Calculated properties

Mg2ZnSe2Te (I-4m2), in the unit cell of Cd2ZnSe2Te; r2SCAN meta-GGA; frequency of the lowest Γ-point optical mode (negative values denote imaginary frequencies) 57.22 cm^-1
HfTaWMo (Pmmm); HSE06 hybrid DFT; frequency of the lowest Γ-point optical mode (negative values denote imaginary frequencies) 113.9 cm^-1